Task: estimate the DFT (r2SCAN) result for Co at the coincidence interface of Cu(111) with Al-terminated wurtzite AlN(0001) (substituting on the most compressed Cu site, one solute atom per 0.72 nm², matched at 13:9 surface cells, rotated by 13.9°, AlN strained by -2.2% and -2.2%) (remark: not checked against measurements; an idealized interface, with no sites tried inside the AlN).
Answer: segregation energy from a substitutional site in bulk Cu (negative if bound) 0.01 eV

Task: estimate the DD-r2SCAN result for the complex formed by magnesium incorporated on the indium sublattice and an indium vacancy (MgIn–VIn) in bixbyite indium(III) oxide (on In bonded to 6 O at 2.18 Å on average and In bonded to 6 O at 2.19 Å on average, magnetization 2 μB per cell at charge 0 and 1 μB per cell at charge -1) (remark: the carrier changes its orbital on the way; one vibration describes it poorly; from an extrapolated curve; such barriers missed their lab check, and real ones can be far lower).
Answer: classical capture barrier from the configuration-coordinate curves (electron capture at charge 0) 0.03 eV and Marcus capture barrier (electron capture at charge 0) 0.01 eV

Q: What does harmonic transition-state theory on RPBE//rev-vdW-DF2 give for the reaction Ir(cod)(Cp)* → Ir(Cp)* + cod* on Ir(211) precovered with 7.7 O per nm² (1.82 nm² cell, cod: 1,5-cyclooctadiene) (remark: any barrier to entering the layer is left out; may be too fast, as any rise to the separated fragments isn't counted)?
A: The log10 of the reaction probability per collision from the gas (300 °C, if the layer doesn't block it) is -20.3.

Q: What does TASK give for an As vacancy near the interface of pseudomorphic Al0.25Ga0.75As on GaAs(001) (2.1 Å into the Al0.25Ga0.75As from interface 1, at a site bonded to 1 Al + 3 Ga) (remark: one site in one model; shallow levels aren't counted)?
A: The stable charge with the Fermi level at the VBM of GaAs is 1 e and the stable charge with the Fermi level at the CBM of GaAs is -3 e.

Task: estimate the DFT (r2SCAN) result for an O atom (bonded to 4 In at 2.14 to 2.43 Å) in amorphous indium-zinc oxide (5:1 In:Zn) (no defects, quench #7) (remark: such values missed their lab check; a learned potential made the glass).
Answer: quadrupole coupling C_Q of ¹⁷O -2.69 MHz and field-gradient asymmetry η 0.76

Q: What does hybrid DFT (HSE06) give for silver on a lattice site (AgGe) in diamond-cubic germanium (Fd-3m, #227) (most stable configuration of each charge state) (remark: the spin is unsure; a charge isn't stable at this strain)?
A: The change in formation energy at -2% biaxial strain in the (001) plane in the most favourable orientation (charge 0) is 51 meV and the change in formation energy at +2% biaxial strain in the (001) plane in the most favourable orientation (charge 0) is -105 meV.

Q: What does LAK on r2SCAN geometries give for an O atom (bonded to 1 Ga and 3 Zn; 3.29 Å from the defect) at interstitial H (charge +1; as a hydroxyl; nearest metals Zn at 2.4 Å, Ga at 2.4 Å, Ga at 2.5 Å, Zn at 2.6 Å and Ga at 2.7 Å) in amorphous Ga-Zn oxide (Ga:Zn = 2:1) (remark: such values missed their lab check; a learned potential made the glass)?
A: The quadrupole coupling C_Q of ¹⁷O is -1.50 MHz.

Task: estimate the DD-RSH-CAM result for phosphorus incorporated on the selenium sublattice (PSe) in Zn7MgSe8 (F-43m, #216) (ordered alloy, 16e site, 3 Zn + 1 Mg neighbours at a mean 2.47 Å) (remark: a lower state may be missing; this method missed its lab check on levels).
Answer: zero phonon line (electron capture at charge 0) 2.18 eV, relaxation energy (electron capture at charge 0) 0.50 eV, mean phonon energy (electron capture at charge 0) 33 meV, lower bound on the Huang Rhys factor (electron capture at charge 0) 15.2, classical barrier to nonradiative capture (electron capture at charge 0) 1.43 eV and emission peak if radiative (electron capture at charge 0) 1.69 eV

Task: estimate the RPBE ΔSCF on r2SCAN+rVV10 geometries result for an Al atom (in CH3AlCl2; bonded to C and 2 Cl, and to 2 Si and 2 Ti of the surface) of reacted AlMeCl2 (inserted into a surface bond) on clean (001)-oriented C54 TiSi2 surface (at a coverage of 0.64/nm²) (remark: not checked against measurements; the thin slab distorts; the surface is metastable, as it has a lower form; other products may be lower).
Answer: core-level Al 2p3/2 binding-energy shift (relative to Al bonded to C and 2 Cl in gaseous AlMeCl2, after adding the adsorbate-free surface's work function) -3.61 eV

Q: What does r2SCAN on r2SCAN+rVV10 geometries give for reacted ClF3 (split into ClF2 (on O) and F (on Hf)) on fluorinated monoclinic HfO2(001), with 7.6 bridging F per nm² (coverage 0.95 per nm²) (remark: one of several forms of this termination; the surface is metastable, as it has a lower form; other products may be lower)?
A: The shift of the vacuum level by the adsorbate (relative to the adsorbate-free surface) is 0.45 eV.

Q: What does PBEsol at r2SCAN's lattice give for the complex formed by phosphorus incorporated on the silicon sublattice and titanium incorporated on the hafnium sublattice (PSi–TiHf) in hafnon (hafnium silicate) (charge 0, C2v symmetry, local vibrational mode: the 2nd highest of 2) (remark: its lab check passed, but had no case like this; may lie within the host's longitudinal optical band)?
A: The harmonic wavenumber is 1110 cm-1.

Task: estimate the PBEsol ΔSCF on r2SCAN geometries result for the complex formed by silicon incorporated on the arsenic sublattice and tin incorporated on the gallium sublattice (SiAs–SnGa) in cubic gallium arsenide (charge 0, atom: Si with 3 Ga at 2.38 Å and 1 Sn at 2.53 Å, part of the defect) (remark: such values missed their lab check; one k-point can split like atoms by about 0.3 eV; the frozen core may make Si's shifts 10 to 20% too large; less sure, as charge may have moved towards the hole).
Answer: core-level Si 2p binding-energy shift (relative to Si on Ga's site at charge +1) -2.18 eV

Q: What does HSE06-D3(BJ)//r2SCAN+rVV10 give for the reaction Al(OiPr)3* + 3 H* (on O) → Al vacancy holding 3 H + Al(OiPr)3(g) at a top Al atom (originally bonded to 3 O) on bare α-Al2O3(0001) (1.37 nm² cell) (remark: not checked against measurements)?
A: The desorption energy of the etch product is 7.87 eV.

Task: estimate the r2SCAN + Landauer transport result for Mg at the (20-21)[1-210] symmetric tilt grain boundary in hcp Ru (substituting for Ru, 4.18 solute atoms per nm²) (remark: this method missed its lab check on pure metals' clean boundaries; may not be converged).
Answer: specific resistance added to the clean boundary's 0.33 fΩ m², specific resistance 0.796 fΩ m², mean electron reflection probability 54.5 % and Landauer conductance per area 0.6839 ×10¹⁵ S/m²

Task: estimate the r2SCAN ΔSCF result for the O atom (of those within 4 Å) whose 1s level changes most at an O vacancy (charge +2) in a-InGaZnO4 at a low density of 5.24 g/cm³ (remark: not checked against measurements; a learned potential made the glass; without the cell's charged background, about 0.2 eV higher per unit of positive charge; some sites aren't minima in HSE06; most sites include a lasting rearrangement of the glass).
Answer: core-level O 1s binding-energy shift (relative to its element's mean in the defect-free film, mean over 35 sites) 0.35 eV, core-level O 1s binding-energy shift (relative to its element's mean in the defect-free film, lowest of 35 sites) -1.04 eV, core-level O 1s binding-energy shift (relative to its element's mean in the defect-free film, highest of 35 sites) 1.34 eV and core-level O 1s binding-energy shift (relative to its element's mean in the defect-free film, mean over the 3 sites where it's bonded to 2 In and 1 Ga) 0.71 eV

Q: What does r2SCAN-D4/SMD//B3LYP-D4 give for the In(OH)2(H2O)-OZn(OH)(H2O)2 cluster (model of an In-, Ga-, Zn- or Sn-based oxide such as IGZO or ITO) undergoing In-O bond cleavage by HCl in aqueous solution (1 M preassembled etchant plus 3 more explicit water molecules, initial binding of the incoming ligand at the metal, not the lowest channel identified) (remark: this method missed its lab check; the metal has fewer neighbors than in many solids, so may react far more easily than its film; the metal may hold too few waters; ωB97M-V's barriers on metals are below measured ones; forms with a further bridge, which can be much lower, were left out)?
A: The Gibbs energy barrier at 25 °C (largest rise from the reactants or any minimum reached first) is 39.9 kJ/mol.